Calculated properties

optB88-vdW gives Ta2PdAu3 in P4mm a formation energy of -0.1 eV/atom.

GGA-PBEsol predicts that the Nb-Ni-Cd compound NbNiCd in F4̄3m has a formation energy of 0.3 eV/atom.

optB86b-vdW gives Sc4Zr2Bi2ON in I4/mmm a formation energy of -1.2 eV/atom.

PET-OMAD-S (machine-learned potential) gives the Y-Cu-Au compound Y₂CuAu in Fm3̄m a formation energy of -0.5 eV/atom.

r²SCAN gives Fr₂Tl₃InCl₆ (francium thallium indium chloride) in Amm2 a formation energy of -1.4 eV/atom.

AM05 predicts that the Mg-Rh-Cd compound Mg₄RhCd in P4/mmm (remark: doubtful: it includes the strain energy of another functional's geometry) has a formation energy of -0.2 eV/atom.

LDA predicts that the Pd-Cu-In-Sn compound Pd₂Cu₂InSn in I4mm (remark: doubtful: it includes the strain energy of another functional's geometry) has a formation energy of -0.3 eV/atom.

r2SCAN+D3(BJ) predicts that In₂CdS₂Se₂ in C2 has a formation energy of -0.8 eV/atom.